Computed values

We ran r2SCAN+rVV10 on PdCaSb (2 0 1) in Pnma and found that its WF is 3.52 eV.
When spinel In₂ZnO₄ (1 0 0) in Fd3̄m (another cut) is calculated with r²SCAN (remark: may be polar), the surface energy per unit area is 1.53 J/m2.